{"formula": "AsTe₂", "sg": "C2/m", "xc": "r²SCAN+rVV10", "D(EF) [per eV per atom]": 0.37}
{"formula": "Cl₆Cu₂Rb₂Tl", "sg": "P-1", "xc": "r²SCAN+rVV10", "calculated SOC-corrected band gap [eV]": 0.00}
{"formula": "half-Heusler GaPtTa", "xc": "r2SCAN", "bulk modulus divided by modulus of rigidity": 2.46, "compressional wave velocity [km/s]": 4.69, "transverse elastic wave velocity vt [km/s]": 2.41, "mean acoustic wave velocity [km/s]": 2.70, "TD [K]": 305, "minimum lattice thermal conductivity [W/(m K)]": 0.77}
{"formula": "Ag₅Sb₄", "sg": "I4/mmm", "xc": "r2SCAN", "plasma frequency [eV]": 5.35, "Fermi velocity vF (rms) [×10⁵ m/s]": 8.97, "ρλ [×10⁻¹⁶ Ω m²]": 16.2, "lowest free-carrier plasma energy [eV]": 5.03, "Drude plasma energy (maximum over directions) [eV]": 5.95, "ρλ along the most favorable axis [×10⁻¹⁶ Ω m²]": 13.6}
{"formula": "O₁₂TiTl₂W₃", "sg": "R-3m", "xc": "r2SCAN", "electron band mass [mₑ]": 1.30}
{"formula": "AuInMg₆", "sg": "P4/mmm", "xc": "r2SCAN", "optical reflectivity R at 450 nm [%]": 81, "optical reflectivity R at 550 nm [%]": 82, "optical reflectivity R at 633 nm [%]": 81, "optical reflectivity R at 650 nm [%]": 81}
{"formula": "Bi₂GaHf₃Zr₃", "sg": "P-62m", "xc": "r2SCAN", "optical reflectivity R at 450 nm [%]": 41, "optical reflectivity R at 550 nm [%]": 50, "optical reflectivity R at 633 nm [%]": 57, "optical reflectivity R at 650 nm [%]": 56}
{"formula": "Au₄CaInSc₂", "sg": "R-3m", "xc": "r2SCAN", "bare intraband plasma frequency ħω_p [eV]": 3.49, "lowest of the three principal unscreened plasma energies [eV]": 3.40, "lowest bulk plasmon energy [eV]": 11.78, "plasmonic quality factor −ε1/ε2 at 633 nm": 0.36, "solar absorptance αs (opaque) [%]": 37, "fraction of daylight transmitted by a 10-nm-thick film [%]": 31}